Simulation summary

1. polar o-ZrO2 co-doped on the cation sublattice with La (6.25%) and Ta (6.25%), uniform switching with polar-spacer interchange, (001) film, ε_biax = 0%, one quasirandom Zr28La2Ta2O64 cell: r2SCAN+rVV10 mean anion–cation relative displacement 0.560 Å, average dynamical charge per anion along the switching path -1.98 e
2. Eu-substituted polar orthorhombic ZrO2 with Eu on 6.25% of cation sites and 1.56% of the O sites vacant to compensate it, fully relaxed, one Zr30Eu2O63 SQS, uniform switching through the tetragonal P4_2/nmc structure: r2SCAN+rVV10 mean anion–cation relative displacement 0.518 Å, average dynamical charge per anion along the switching path -1.99 e
3. polar o-Hf0.5Zr0.5O2 co-doped on the cation sublattice with Ge (6.25%) and Ti (6.25%), zero stress, single Hf14Zr14Ge2Ti2O64 SQS cell, homogeneous polarization switching with polar and spacer layers interchanged: r2SCAN+rVV10 mean anion–cation relative displacement 0.438 Å, average dynamical charge per anion along the switching path -1.93 e
4. Gd-substituted polar orthorhombic HfO2 with Gd on 6.25% of cation sites and 1.56% of the O sites vacant to compensate it, (111) film with εxx = εyy = -2% in the film plane, one Hf30Gd2O63 SQS supercell, all polar units switched together via the tetragonal phase: r2SCAN+rVV10 mean anion–cation relative displacement 0.556 Å, average dynamical charge per anion along the switching path -1.95 e
5. Sr-doped polar orthorhombic (Pca2_1) HfO2 with Sr on 3.12% of cation sites, compensating vacancies on 1.56% and uncompensated vacancies on 3.12% of the O sites, 0 GPa, one Hf31SrO61 quasirandom supercell, spatially uniform +P to −P switching, cross-plane oxygen motion through Pbcm: r2SCAN+rVV10 mean anion–cation relative displacement 0.702 Å, average dynamical charge per anion along the switching path -2.04 e
6. polar orthorhombic (Pca21) HfO2 with Ba on 3.12% of the cation sites and Ta on 6.25% of the cation sites, stress-free, one quasi-random Hf29Ta2BaO64 cell, uniform polarization reversal with the polar and spacer layers swapping roles: r2SCAN+rVV10 mean anion–cation relative displacement 0.577 Å, average dynamical charge per anion along the switching path -1.95 e
7. polar orthorhombic (Pca21) ZrO2 with Ga on 6.25% of the cation sites and compensating vacancies on 1.56% of the O sites, (111) film at +2% biaxial strain, one quasi-random Zr30Ga2O63 cell, uniform polarization reversal with oxygen crossing the cation planes, through Pbcm: r2SCAN+rVV10 mean anion–cation relative displacement 0.853 Å, average dynamical charge per anion along the switching path -2.02 e
8. Al0.67Sc0.33N in the wurtzite structure with 2.08% C and 2.08% O anion substitution, zero stress, single Al32Sc16CN46O SQS, homogeneous polarization switching via the nonpolar h-BN-like phase: r2SCAN+rVV10 mean anion–cation relative displacement 1.021 Å, average dynamical charge per anion along the switching path -3.02 e
9. Sc-doped polar orthorhombic (Pca2_1) ZrO2 with Sc on 6.25% of cation sites, compensating vacancies on 1.56% and uncompensated vacancies on 3.12% of the O sites, 0 GPa, one Zr30Sc2O61 quasirandom supercell, spatially uniform +P to −P switching, cross-plane oxygen motion through Pbcm: r2SCAN+rVV10 mean anion–cation relative displacement 0.728 Å, average dynamical charge per anion along the switching path -2.01 e
10. o-ZrO2 (Pca2₁, polar), +2% biaxially strained (101) film, homogeneous polarization reversal, O ions traversing the metal planes, Pbcm path: r2SCAN+rVV10 mean anion–cation relative displacement 0.745 Å, average dynamical charge per anion along the switching path -2.04 e
11. Li/Ti co-substituted wurtzite GaN with cation-site fractions of 8.33% Li and 16.7% Ti, zero stress, single Ga36Ti8Li4N48 SQS, homogeneous polarization switching via the nonpolar h-BN-like phase: r2SCAN+rVV10 mean anion–cation relative displacement 1.243 Å, average dynamical charge per anion along the switching path -3.02 e
12. polar orthorhombic (Pca21) HfO2 with Sn on 6.25% of the cation sites, (111) film at -2% biaxial strain, one quasi-random Hf30Sn2O64 cell, uniform polarization reversal with the polar and spacer layers swapping roles: r2SCAN+rVV10 mean anion–cation relative displacement 0.593 Å, average dynamical charge per anion along the switching path -1.95 e
13. polar o-HfO2 co-doped on the cation sublattice with Al (6.25%) and V (6.25%), fully relaxed, one Hf28Al2V2O64 SQS, uniform switching through the tetragonal P4_2/nmc structure: r2SCAN+rVV10 (remark: the tetragonal structure is distorted) mean anion–cation relative displacement 0.376 Å, average dynamical charge per anion along the switching path -1.91 e
14. Si/C co-substituted wurtzite Al0.75Sc0.25N (2.08% of cation sites Si, 2.08% of anion sites C), zero stress, single Al35Sc12SiCN47 SQS, homogeneous polarization switching via the nonpolar h-BN-like phase: r2SCAN+rVV10 mean anion–cation relative displacement 1.087 Å, average dynamical charge per anion along the switching path -3.03 e
15. polar orthorhombic (Pca21) HfO2 with La on 3.12% of the cation sites, Y on 3.12% of the cation sites and compensating vacancies on 1.56% of the O sites, stress-free, one quasi-random Hf30LaYO63 cell, uniform polarization reversal through the tetragonal structure: r2SCAN+rVV10 (remark: the tetragonal structure is distorted) mean anion–cation relative displacement 0.533 Å, average dynamical charge per anion along the switching path -1.95 e
16. Er-substituted polar orthorhombic Hf0.5Zr0.5O2 with Er on 6.25% of cation sites and 1.56% of the O sites vacant to compensate it, uniform switching with polar-spacer interchange, (111) film, ε_biax = +2%, one quasirandom Hf15Zr15Er2O63 cell: r2SCAN+rVV10 mean anion–cation relative displacement 0.484 Å, average dynamical charge per anion along the switching path -1.95 e
17. HfO2:Ce (Pca2₁, Ce on 12.5% of cation sites), -2% biaxially strained (001) film, disorder represented by a single Hf28Ce4O64 SQS, concerted polarization flip via Pbcm as the oxygens pass between cations from one side of their plane to the other: r2SCAN+rVV10 mean anion–cation relative displacement 0.739 Å, average dynamical charge per anion along the switching path -2.00 e
18. polar o-HfO2 (Pca21) with 12.5% La on the cation sublattice, 3.12% compensating vacancies on the O sublattice and sequential dopant filling of neighboring cation planes normal to the a axis, mechanically free Hf28La4O62 cell, single-domain switching by way of Pbcm, oxygen traversing the cation layers: r2SCAN+rVV10 (remark: includes an atom's hop to another site) mean anion–cation relative displacement 0.683 Å, average dynamical charge per anion along the switching path -2.02 e
19. polar o-Hf0.5Zr0.5O2 co-doped on the cation sublattice with Ba (3.12%) and W (3.12%), fully relaxed, one Hf15Zr15BaWO64 SQS, uniform switching through the tetragonal P4_2/nmc structure: r2SCAN+rVV10 (remark: the tetragonal structure is no minimum here, so the path may pass by others) mean anion–cation relative displacement 0.570 Å, average dynamical charge per anion along the switching path -1.95 e
20. HfO2 (orthorhombic, Pca21, polar) with 1.56% of the anions replaced by Se, Hf32O63Se cell at zero stress, coherent polarization reversal in which polar layers become spacers and vice versa: r2SCAN+rVV10 mean anion–cation relative displacement 0.565 Å, average dynamical charge per anion along the switching path -1.94 e
21. polar orthorhombic (Pca21) HfO2 with Al on 6.25% of the cation sites and H on 3.12% of the anion sites, stress-free, one quasi-random Hf30Al2O62H2 cell, uniform polarization reversal through the tetragonal structure: r2SCAN+rVV10 (remark: the tetragonal structure is distorted) mean anion–cation relative displacement 0.520 Å, average dynamical charge per anion along the switching path -1.94 e
22. wurtzite AlN with Be on 4.17% of the cation sites and Zr on 4.17% of the cation sites, stress-free, one quasi-random Al44Be2Zr2N48 cell, uniform polarization reversal through the layered hexagonal structure: r2SCAN+rVV10 mean anion–cation relative displacement 1.163 Å, average dynamical charge per anion along the switching path -2.97 e
23. polar o-Hf0.5Zr0.5O2 co-doped on the cation sublattice with Ca (6.25%) and Ta (12.5%), fully relaxed, one Hf13Zr13Ta4Ca2O64 SQS, uniform switching through the tetragonal P4_2/nmc structure: r2SCAN+rVV10 (remark: the tetragonal structure is distorted) mean anion–cation relative displacement 0.569 Å, average dynamical charge per anion along the switching path -1.95 e
24. Mg/Hf co-substituted wurtzite AlN with cation-site fractions of 8.33% Mg and 8.33% Hf, Al40Mg4Hf4N48 SQS (one configuration), (0001) film strained biaxially by -2%, homogeneous +P to -P or reverse switching through the layered hexagonal structure: r2SCAN+rVV10 mean anion–cation relative displacement 1.222 Å, average dynamical charge per anion along the switching path -2.93 e
25. wurtzite AlN co-doped with 25% Mg and 25% Zr on the cation sublattice, with the dopants restricted to every other basal plane, no applied stress, Al24Mg12Zr12N48 supercell, polarization reversed uniformly by way of the layered hexagonal phase: r2SCAN+rVV10 mean anion–cation relative displacement 1.152 Å, average dynamical charge per anion along the switching path -2.94 e
26. Ca-substituted polar orthorhombic Hf0.75Zr0.25O2 with Ca on 3.12% of cation sites and 1.56% of the O sites vacant to compensate it, 0 GPa, one Hf23Zr8CaO63 quasirandom supercell, spatially uniform +P to −P switching, cross-plane oxygen motion through Pbcm: r2SCAN+rVV10 mean anion–cation relative displacement 0.697 Å, average dynamical charge per anion along the switching path -2.02 e
27. polar orthorhombic (Pca21) ZrO2 with Ce on 12.5% of the cation sites, (001) film at -2% biaxial strain, one quasi-random Zr28Ce4O64 cell, uniform polarization reversal through the tetragonal structure: r2SCAN+rVV10 mean anion–cation relative displacement 0.555 Å, average dynamical charge per anion along the switching path -2.03 e
28. polar orthorhombic (Pca21) Hf0.5Zr0.5O2 with Ca on 6.25% of the cation sites and compensating vacancies on 3.12% of the O sites, (111) film at -2% biaxial strain, one quasi-random Hf15Zr15Ca2O62 cell, uniform polarization reversal with the polar and spacer layers swapping roles: r2SCAN+rVV10 mean anion–cation relative displacement 0.532 Å, average dynamical charge per anion along the switching path -1.98 e
29. wurtzite AlN with Ca on 16.7% of the cation sites and Hf on 16.7% of the cation sites, (0001) film at -2% biaxial strain, one quasi-random Al32Ca8Hf8N48 cell, uniform polarization reversal through the layered hexagonal structure: r2SCAN+rVV10 mean anion–cation relative displacement 1.238 Å, average dynamical charge per anion along the switching path -2.96 e
30. polar o-HfO2 co-doped on the cation sublattice with Si (3.12%) and Sn (3.12%), fully relaxed, one Hf30SiSnO64 SQS, uniform switching through the tetragonal P4_2/nmc structure: r2SCAN+rVV10 (remark: the tetragonal structure is distorted) mean anion–cation relative displacement 0.523 Å, average dynamical charge per anion along the switching path -1.93 e
31. polar orthorhombic (Pca21) Hf0.25Zr0.75O2 with Ti on 3.12% of the cation sites, stress-free, one quasi-random Zr24Hf7TiO64 cell, uniform polarization reversal with the polar and spacer layers swapping roles: r2SCAN+rVV10 mean anion–cation relative displacement 0.569 Å, average dynamical charge per anion along the switching path -1.97 e
32. cation–anion codoped Pca2₁ ZrO2 (Al on 3.12% of cation sites, Cl on 1.56% of anion sites), 0 GPa, one Zr31AlO63Cl quasirandom supercell, spatially uniform +P to −P switching, cross-plane oxygen motion through Pbcm: r2SCAN+rVV10 mean anion–cation relative displacement 0.746 Å, average dynamical charge per anion along the switching path -1.99 e